Tl4Ni7P6O24 (Cm, no. 8) / r2SCAN+U / theoretical bandgap 3.5 eV
Ir2HfIn (I4/mmm) / r2SCAN / V/N 17 Å³/atom